DFT results

[r²SCAN+rVV10] hydroxylated α-cristobalite SiO2(101) (single silanols, 4.9 OH/nm²), band of the O-H stretch of OH bonded to Hf (the higher in wavenumber of 2 such; one mode per cell) at the reacting site after the step Hf-O-H* + SiMe3(NMe2) → Hf-O-SiMe3* + HNMe2 (earlier: HfCl4 binds at O-H and loses Cl as HCl, then H2O replaces the grafted group's Cl with OH, releasing HCl (three times)), cell covering 1.6 square nanometres (remark: such values missed their lab check in r2SCAN+rVV10; the product may have lower forms): harmonic frequency = 3857 cm-1, band position with Morse anharmonic correction = 3671 cm-1, harmonic band position after H → D exchange = 2809 cm-1